DFT results

Formula	System	Theory	Remark	net spin moment [μ_B/atom]
rock-salt gadolinium monosulfide	(110) facet, 7.8 Å thick film	r2SCAN	not the ground state	3.66